{"compound": "monoclinic CdZnAl3InO8", "space_group": "Cm, #8", "method": "LDA", "energy of mixing from CdZnIn4O8 and CdZnAl4O8 in the R3m structure [meV/atom]": 58.57}
{"compound": "rhombohedral CdZnAlIn3O8", "space_group": "R3m, #160", "method": "Hartree-Fock", "remark": "doubtful: the cell and its end members may not have kept one structure", "energy of mixing from CdZnIn4O8 and CdZnAl4O8 in the R3m structure [meV/atom]": 72.43}
{"compound": "monoclinic CdZnAl2In2O8", "space_group": "Cm, #8", "method": "LDA", "remark": "doubtful: it includes the strain energy of another functional's geometry", "energy of mixing from CdZnIn4O8 and CdZnAl4O8 in the R3m structure [meV/atom]": 71.32}